Task: estimate the r²SCAN+rVV10 result for Ag/1T-SnS₂ monolayer (single adatom) (unreacted on the surface) (remark: this method missed its lab check).
Answer: −E_ads, relative to the free atom (positive for stable adsorption) 1.76 eV

Task: estimate the optB86b-vdW result for a bilayer of H-MoSTe (S-Mo-Te from the bottom) in AbA AbA stacking (stacking written from the bottom layer up, anion sites capitalized) (remark: not checked against measurements; rough, as the gap is nearly or fully closed).
Answer: electrostatic potential difference (vacuum above minus vacuum below) 2579.5 mV

Q: What does PBEsol give for the band of the torsion of OH bonded to Hf (the higher in wavenumber of 2 such; one mode per cell) at the reacting site before the step O-Hf(C5H5)(OH)2* + H2O → O-Hf(OH)3* + CpH (earlier: HfCp(NMe2)3 binds at O-H and loses NMe2 as HNMe2, then H2O replaces the grafted group's NMe2 with OH, releasing HNMe2 (twice)) on hydroxylated α-cristobalite SiO₂(101) (single silanols, 4.9 OH/nm²) (in-plane cell area of 1.6 nm²) (remark: not checked against measurements; less sure, as it couples to atoms that were held; rough, from few k-points)?
A: The absolute IR intensity A per cell (E ∥ surface, both directions summed) is 53 km/mol.

Task: estimate the HSE06 on r²SCAN geometries result for a Ga atom (bonded to 4 O; 2.25 Å from the defect) at an O vacancy with one H 2.5 Å away (charge +1; as H on metal; the missing O was bonded to 3 Ga; the metals nearest to the vacant site are Ga at 1.8 Å, Ga at 2.2 Å, Ga at 2.3 Å, Zn at 2.8 Å and Ga at 3.1 Å) in amorphous In-Ga-Zn oxide (In:Ga:Zn = 1:4:1) (remark: such values missed their lab check; a learned potential made the glass).
Answer: quadrupole interaction constant C_Q of the ⁷¹Ga nucleus 31.7 MHz

Q: What does LAK on r²SCAN geometries give for a Zn atom (neighbours O at 1.96, 1.98, 2.14 and 2.37 Å; H at 1.61 Å; nearest metal Ga at 2.65 Å; 1.61 Å from the defect) at an O vacancy holding one H (charge -1; as H on metal; the missing O was bonded to 2 In, 1 Ga and 1 Zn; nearest metals In at 1.8 Å, In at 2.2 Å, Ga at 2.4 Å, Zn at 2.8 Å and Zn at 3.4 Å) in amorphous 2:1:3 indium-gallium-zinc oxide (remark: such values missed their lab check; a learned potential made the glass; it may ionize in a larger cell; metals trap two of the electrons, and in HSE06 such forms are almost never as stable as charge +1; includes a lasting rearrangement of the glass)?
A: The ⁶⁷Zn quadrupole coupling C_Q (eQV_zz/h) is 34.8 MHz and the EFG tensor asymmetry is 0.15.

Task: estimate the rev-vdW-DF2//r²SCAN+rVV10 result for the reaction OMe* → H2C=O* + H* (ligand's decomposition on a metal; following MeOH → OMe* + H) on Al(111) clean surface (A = 1.10 nm² per surface cell) (remark: not checked against measurements).
Answer: reaction energy 0.83 eV

Q: What does r²SCAN on HSE06 geometries give for Ru on Ti's site in tetragonal SrTiO3 (I4/mcm) (charge +2, spin 1, about C1 symmetry, nucleus: Ti with 6 O at 1.88 to 2.01 Å, 3.93 Å from the atom with the most spin) (remark: some of the distortion may be the host's own)?
A: The local spin population from Voronoi analysis is 0.003 electrons.

Q: What does PBEsol give for the 8-formula-unit perovskite BaZrO₃ cell containing 1 Ba in place of Zr and 1 vacant O site (most stable configuration found, fully relaxed, P1 symmetry, pseudocubic a ≤ b ≤ c, clamped single-domain values at 0 K) (remark: the same calculation in r2SCAN+rVV10 missed its lab check; the cell is polar, so this may be a frozen ferroelectric's response)?
A: The avg. static dielectric constant κ is 42.3, the static ε_r (E ∥ a) is 35.5, the b-axis static dielectric constant is 43.7 and the static k value in the c direction is 47.7.

Task: estimate the LAK on r²SCAN geometries result for an H atom (neighbours Zn at 1.75 Å (which has 3 O), In at 1.83 Å (4 O); nearest O at 2.50 and 2.54 Å) at an O vacancy holding two H (charge 0; as two H on metals; the missing O was bonded to 4 In; nearest metals In at 2.1 Å, In at 2.2 Å, In at 2.4 Å, In at 2.6 Å and In at 3.8 Å) in amorphous 3:1:1 indium-gallium-zinc oxide (remark: such values missed their lab check, which had only other elements; a learned potential made the glass; the structure isn't a minimum in HSE06).
Answer: ²H quadrupolar coupling constant (C_Q) 0.061 MHz and EFG tensor asymmetry 0.20

Task: estimate the ωB97X-D3(BJ) result for gaseous Co(vtms)(CO)2(NO)⁺ (doublet, cation of: dicarbonyl(nitrosyl)(vinyltrimethylsilane)cobalt).
Answer: zero-point energy correction 4.855 eV

Task: estimate the PBEsol on r²SCAN geometries result for W migration by the vacancy mechanism in Pd2Si (P-62m) (on Pd's site, paired with a vacancy of Pd) (remark: not checked against measurements).
Answer: solute–vacancy binding energy (positive = attractive) 0.20 eV

Task: estimate the rev-vdW-DF2 result for the reaction Si2H6* → 2 SiH3* on Co/Si-terminated CoSi(100) precovered with 1.9 (Cp) per nm² (1.56 nm² cell) (remark: this method missed its lab check on clean surfaces' barriers).
Answer: reverse activation energy relative to the separately adsorbed products 0.92 eV and energy of the activated complex relative to the reactant in the gas phase -1.76 eV

Q: What does r2SCAN give for SiGe:V (F-43m, N_V = 3.7×10²⁰ cm⁻³, 1.56% of Ge sites) (ordered alloy, neutral dopants in a periodic supercell, undoped r2SCAN lattice parameters, without SOC) (remark: not checked against measurements)?
A: The calculated energy gap of the pure host crystal is 0.774 eV.

Task: estimate the TASK result for C substituting for N near the interface of Al₂O₃ on GaN(0001) (depth 1.5 Å in the GaN, Ga-polar (0001) face against Al₂O₃, interface 1) (remark: one site in one model; shallow levels aren't counted).
Answer: most stable defect charge state with the Fermi energy at the valence-band maximum of GaN 0.00 e and lowest-energy charge state with the Fermi level at the GaN CBM -1 e

Task: estimate the r2SCAN result for Au(Al) in α-aluminum oxide (net magnetization 2 μB (q = 0), 1 μB (q = -1)) (remark: this method missed its lab check).
Answer: trap level E_t − E_v (0/1−) 3.07 eV and trap depth E_c − E_t (0/1−) 4.08 eV

Task: estimate the PBEsol + Landauer transport result for F at the Σ9 (221)[1-10] symmetric tilt grain boundary in fcc Ir (substituting for Ir, 4.51 solute atoms per nm²) (remark: the same calculation in r2SCAN missed its lab check on pure metals' clean boundaries; the solute changed the boundary's structure; may not be converged).
Answer: excess specific resistance relative to the clean boundary 0.189 fΩ m², ASR (area-specific resistance) 0.800 fΩ m², mean electron reflection probability 61.2 % and areal Landauer conductance 0.7659 ×10¹⁵ S/m²

Task: estimate the rev-vdW-DF2 result for the band of the bend of OH bonded to two Zn (mixed with the bend of OH bonded to Ga; the higher in wavenumber of 2 such; one mode per cell) at the reacting site before the step O-SiH3* + H2O → O-SiH2(OH)* + H2 (earlier: SiH3(NiPr2) binds at O-H and loses NiPr2 as HNiPr2) on amorphous InGaZnO4 with 6.9 OH per nm² (1.2 nm² cell) (remark: such values missed their lab check in r2SCAN+rVV10; one small patch, and a learned potential made the glass).
Answer: harmonic wavenumber 889 1/cm

Task: estimate the RPBE//r²SCAN+rVV10 result for the reaction H2S(g) → SH* + H* (dissociative adsorption) at the two atoms of one dimer (bare Ge and bare Ge) on clean Ge(001)-(2×1) (A = 2.56 nm² per surface cell) (remark: not checked against measurements).
Answer: precursor-state adsorption energy before reaction (negative = bound) -0.26 eV and reaction energy relative to the separated reactants -1.02 eV

Task: estimate the r2SCAN result for a Zn atom (bonded to 3 O; to 4 O without the defect; 1.87 Å from the defect) at an O vacancy holding one H (charge -1; as H on metal; the missing O was bonded to 1 In and 3 Zn; nearest metals Zn at 1.6 Å, Zn at 1.9 Å, In at 2.1 Å, Zn at 2.5 Å and Zn at 3.1 Å) in amorphous indium-zinc oxide (1:5 In:Zn) (remark: such values missed their lab check; a learned potential made the glass; it may ionize in a larger cell; metals trap two of the electrons, and in HSE06 such forms are almost never as stable as charge +1; the sign means little, as η is near 1).
Answer: ⁶⁷Zn quadrupole coupling C_Q (eQV_zz/h) -25.5 MHz and EFG tensor asymmetry 0.94

Task: estimate the r²SCAN + harmonic transition-state theory result for phosphorus diffusing interstitially in WC (tungsten carbide) (P6̄m2) (P on the C site with that C atom displaced, slowest direction, along [001]) (remark: not checked against measurements; the small cell strains the interstitial, raising its energy; the small cell strains the saddle, raising its energy; the barrier within one plane is at rougher settings; one saddle of the network is mostly a move of host atoms, with an assumed prefactor; one hop wasn't confirmed by a DFT saddle, so a barrier may be higher; most of the impurity would be trapped at vacancies, so a measured diffusivity would be lower).
Answer: log10 of the diffusion coefficient in m²/s at 100 °C -66.8, log10 of the diffusion coefficient in m²/s at 400 °C -40.1, log10 of the diffusion coefficient in m²/s at 800 °C -27.7, apparent activation energy of the diffusion coefficient at 400 °C 4.44 eV and base-10 logarithm of the Arrhenius prefactor for diffusion in m²/s at 400 °C -6.9

Q: What does HSE06 give for Rh(Al) in AlGa₇As₈ (F4̄3m) (ordered phase of the alloy) (remark: spin-orbit coupling matters here, and is left out; less sure for a partly filled d or f shell; a charge may not be stable)?
A: The trap level E_t − E_v (1−/2−) is 1.43 eV and the trap depth E_c − E_t (1−/2−) is 0.05 eV.

Task: estimate the r²SCAN+rVV10 + harmonic transition-state theory on rescaled rev-vdW-DF2 geometries and vibrations result for O diffusion from a deeper to a shallower site at Ni/Si-terminated NiSi(010) (axes b < a < c, outward move of the weakest-bound O from an adlayer of 5.2 atoms/nm² (3 per cell), from its most stable site no more than 2.15 Å below the surface to the most stable surface site, other O atoms left on the surface) (remark: not checked against measurements; a whole plane shifted sideways, so it may depend on the slab's size; metastable, as a structure with a displaced host atom lies lower; a lower route may have been missed).
Answer: base-10 logarithm of the rate constant in s⁻¹ at 200 °C 9.2, base-10 logarithm of the rate constant in s⁻¹ at 300 °C 9.9 and base-10 logarithm of the rate constant in s⁻¹ at 400 °C 10.4

Q: What does r²SCAN+rVV10 give for WCl5 adsorbed on bare GaN(10-10) (coverage 1.01 per nm², intact) (remark: at best metastable, as a reacted form is lower in r2SCAN+rVV10)?
A: The E_def,surf is 2.25 eV, the adsorbate strain energy (distortion/interaction analysis) is 5.31 eV, the interaction energy of adsorbate and substrate frozen in their adsorbed geometries is -11.97 eV, the nonlocal dispersion contribution to the adsorption energy is -0.77 eV, the adsorption-induced change in zero-point energy is 0.04 eV and the highest harmonic vibrational frequency of the adsorbate is 355 1/cm.

Task: estimate the LAK on r²SCAN geometries result for an O atom (bonded to 2 In and 1 Ga; 2.57 Å from the defect) at interstitial H (charge -1; as H on metal; nearest metals In at 1.9 Å, In at 1.9 Å, Ga at 2.6 Å, In at 3.2 Å and Ga at 3.3 Å) in amorphous indium-gallium oxide (2:1 In:Ga) (remark: such values missed their lab check; a learned potential made the glass; usually not the lowest form at this charge; includes a lasting rearrangement of the glass).
Answer: NQCC C_Q for ¹⁷O 4.75 MHz

Q: What does HSE06 on r²SCAN geometries give for a Zn atom (bonded to 4 O; 3.19 Å from the defect) at interstitial H (charge -1; as H on metal; nearest metals In at 1.8 Å, In at 1.9 Å, Ga at 2.9 Å, Ga at 3.0 Å and Ga at 3.1 Å) in amorphous 3:2:1 indium-gallium-zinc oxide (remark: such values missed their lab check; a learned potential made the glass; usually not the lowest form at this charge; includes a lasting rearrangement of the glass; the sign means little, as η is near 1)?
A: The ⁶⁷Zn quadrupole coupling C_Q (eQV_zz/h) is 19.0 MHz.

Task: estimate the r2SCAN result for polar Pca2₁ ZrO₂ with cation-site fractions of 3.12% La and 3.12% V (stress-free, one Zr₃₀LaVO₆₄ SQS, homogeneous ferroelectric reversal along the tetragonal-mediated path) (remark: the same calculation in r2SCAN+rVV10 missed its lab check; real films switch at far lower fields).
Answer: ideal coercive field from the steepest point of the switching energy profile, forward 7.3 MV/cm and ideal coercive field from the steepest point of the switching energy profile, backward 7.1 MV/cm

Q: What does r²SCAN on r²SCAN+rVV10 geometries give for the reaction Si-O + HCl → Si-Cl + H-O of one molecule with one Si-O bond in borosilicate glass with four B to 15 Si (modelled as Si30B8O72) (at one 1.62 Å bond picked for a low transition state, with the attacked Si bonded to 4 O, and the leaving O to 2 Si at an angle of 127° to the bond) (remark: the same calculation in r2SCAN+rVV10 missed its lab check on reaction energies; the glass is a bond-switching model)?
A: The net reaction energy E_rxn (reference: molecule in vacuum and empty glass matrix, negative values favorable) is 0.83 eV.

Task: estimate the r2SCAN result for a Hᵢ-Vac(Si) pair in β-silicon nitride (P6₃/m) (total magnetic moment 0 μB for q = +1 and 1 μB for q = 0, metastable configuration at q = 0) (remark: the same atoms are lower as another defect; the spin is unsure; other motions may carry the capture; such barriers missed their lab check, and real ones can be far lower).
Answer: Marcus barrier for electron capture in charge state +1 1.56 eV

Task: estimate the r2SCAN result for a Zn atom (bonded to 3 O and 1 H; to 4 O without the defect; 1.77 Å from the defect) at an O vacancy holding one H (charge +1; as H on metal; the missing O was bonded to 1 Ga and 3 Zn; nearest metals Ga at 1.7 Å, Zn at 2.0 Å, Zn at 2.1 Å, Zn at 2.6 Å and Zn at 3.4 Å) in amorphous 1:3:6 indium-gallium-zinc oxide (remark: such values missed their lab check; a learned potential made the glass; the sign means little, as η is near 1).
Answer: ⁶⁷Zn quadrupole coupling C_Q (eQV_zz/h) -26.7 MHz and EFG tensor asymmetry 0.97

Q: What does r2SCAN give for Ta substituting for Ru at the coincidence interface of RuAl(110) with Ti-terminated TiN(111) (substituting for Ru 3.3 Å from the interface plane, one solute atom per 1.64 nm², matched at 13:21 surface cells, rotated by 11.3°, TiN strained by 1.7% and -1.2%) (remark: not checked against measurements; an idealized interface, with no sites tried inside the TiN)?
A: The ΔE_seg from a substitutional site in bulk RuAl (negative = attractive) is 0.21 eV.

Task: estimate the r²SCAN-D4//ωB97X-D3(BJ) result for the pre-reactive complex for gas-phase ligand exchange between MoO₂(C₂H₅)Br and Zn(C₂H₅)₂ to form MoO₂(C₂H₅)₂ and Zn(C₂H₅)Br (singlet state) (remark: not checked against measurements).
Answer: enthalpy minus the summed enthalpies of the isolated reactants, all at 298 K -24.3 kJ/mol

Task: estimate the RPBE ΔSCF on r²SCAN+rVV10 geometries result for an O atom (in CO; bonded to C, and to 3 Ti of the surface) of the adsorbed product of the step CoCp(CO)2 → Co(C5H5)(CO)* + CO* on clean Ti(0001) surface (surface coverage 0.84 nm⁻²) (remark: its lab check passed, but had no case like this; the product may have lower forms).
Answer: E_B(O 1s) (E_F = 0, calibrated to one experimental line) 532.37 eV